| Crystal | Symmetry | System | Method | Result |
|---|---|---|---|---|
| ZnMo₄C₂P | #187 | - | GGA-PBEsol | lowest zone-center optical phonon frequency (negative if imaginary) 88.10 cm^-1; 300 K lattice-scattering resistivity in the basal plane 27.38 μΩ-cm; phonon resistivity ρph parallel to c at T = 300 K 192.0 μΩ-cm; electron-phonon coupling constant λ 0.737; 300 K electron mean free path 3.203 nm |
| WZn₃N₄ | #121 | -3% (100) biaxial strain | GGA-PBEsol | ΔE vs. the undeformed cell 14.79 meV per atom; mean in-plane stress σ∥ (positive = tensile) -6.136 GPa |
| TiMoSiGe₃ | #5 | -2.25% (010) biaxial strain | HSE | volume 15 Å³/atom |
| TiZrGe | #139 | - | r²SCAN | D(E) averaged from about 0.2 eV below to about 0.2 eV above EF 0.941 states/eV per atom |